Computed values

At the PBE0-D3(BJ)//ωB97X-D3(BJ) level, the gas-phase ligand exchange MoO2I2 + BCl3 → MoO2ClI + BCl2I (remark: not checked against measurements; a lower saddle may exist) shows a H(TS) − ΣH(isolated starting reactants) at 298 K for step 1 of 2 on the singlet path of 33.4 kJ mol⁻¹.

According to HSE06 on r2SCAN geometries, a Ga atom (neighbours O at 1.81, 1.84 and 1.85 Å; H at 1.61 Å; nearest metal Zn at 2.95 Å; 1.61 Å from the defect) at an O vacancy holding one H (charge +1; as H on metal; the missing O was bonded to 1 Ga and 3 Zn; nearest metals Zn at 1.9 Å, Ga at 2.0 Å, Zn at 2.0 Å, Zn at 2.4 Å and Zn at 3.1 Å) in amorphous ternary oxide containing gallium and zinc in a mole ratio of 1 to 5 (remark: such values missed their lab check; a learned potential made the glass; the sign means little, as η is near 1) has a ⁷¹Ga quadrupole coupling C_Q (eQV_zz/h) of -8.3 MHz and an asymmetry parameter η of the electric field gradient tensor of 0.95.

At the r2SCAN+rVV10 level, the band of the wag of NH2 bonded to Si (mixed with the motion of the slab's own bonds; 6 modes per cell) on β-Si3N4(10-10) surface terminated with 4.5 NH2 and 4.5 NH per nm² (1.3 nm² per periodic cell) (remark: less sure, as it couples to atoms that were held) shows an assigned motion's contribution to the vibrational band of 70 %.

At the r2SCAN level, a Zn atom (bonded to 4 O; 3.87 Å from the defect) at an O vacancy (charge 0; the missing O was bonded to 2 Ga and 1 Zn; nearest metals Ga at 1.5 Å, Ga at 1.7 Å, Zn at 2.5 Å, Ga at 3.5 Å and Ga at 3.8 Å) in amorphous ternary oxide containing gallium and zinc in a mole ratio of 1 to 1 (remark: not checked against measurements; a learned potential made the glass; with the core hole its sign may differ) shows an initial-state Zn 1s binding energy relative to the average for zinc in the defect-free film of 0.41 eV and a change in the atom's initial-state Zn 1s binding energy on introducing the defect of -0.07 eV.

At the r2SCAN+rVV10 level, the reaction B-C + CH3OH → B-OCH3 + H-C of one molecule with one B-C bond in amorphous SiBCN with 8% H (modelled as Si28B24N54C8H10) (at one 1.65 Å bond picked for a low transition state, with the attacked B bonded to 2 N and 1 C, and the leaving C to 3 B and 1 Si at angles of 103°, 113° and 117° to the bond, with the molecule beside it, before it reacts) (remark: the glass is a bond-switching model) shows a d(B–C) between the attacked and leaving atoms of 1.71 angstrom, a distance of the molecule's oxygen atom from the attacked boron atom of 1.74 angstrom, a distance of the transferred hydrogen atom from the molecule's oxygen atom of 0.98 angstrom and an interatomic distance between the departing C and the migrating H of 2.84 angstrom.

According to LDA on r2SCAN+rVV10 geometries, a free-standing (111) film of 10 cation layers cut from polar orthorhombic (Pca21) Hf0.5Zr0.5O2 (polar axis c, Hf and Zr in alternate planes, with 4 H2O taken up on each face and 1 × (H⁺ taken off on the positive face and H⁺ added on the negative face) per 45 Å² cell) (remark: not checked against measurements) has a surface formation energy (mean of both faces, relative to the crystal and free H2O at 0 K) of -0.74 J/m^2, a relative energy (references: bulk monoclinic P21/c and free H2O, 0 K) of -60.9 meV per cation, a polymorph energy of the bulk from which the slab was cut, measured from the monoclinic (P21/c) bulk of 43.3 meV per cation and a ΔE per cell for H2O uptake by the bare film (ΔE < 0 is favorable) of -14.051 eV.

According to HSE06 ΔSCF on r2SCAN+rVV10 geometries, an F atom (in C4F3; bonded to C; F-C 1.34 Å; one of 2 alike) of reacted hexafluorobutadiene (split into 3 × F (on Al) and C4F3 (on Al and N)) on AlN(10-10) (clean surface) (θ = 1.08 nm⁻²) (remark: not checked against measurements; other products may be lower) has a core-level F 1s binding-energy shift (relative to F bonded to C in gaseous C4F6, a weighted mean over 6 such atoms) of -3.41 eV.

According to transition-state theory on HSE06-D3(BJ)//r2SCAN+rVV10, the ligand transfer F* + SiCl(CH3)3 → Cl* + SiF(CH3)3, which hands Cl to a top Hf atom (originally bonded to 6 F) on amorphous HfF4 (1.39 nm² cell) (remark: r2SCAN+rVV10 missed its lab check on barriers; one site of one small amorphous model) has a log10 of the surface reaction rate constant in s⁻¹ at 150 °C, from the adsorbed state of 5.0, a log10 of the surface reaction rate constant in s⁻¹ at 250 °C, from the adsorbed state of 6.5 and a log10 of the surface reaction rate constant in s⁻¹ at 350 °C, from the adsorbed state of 7.5.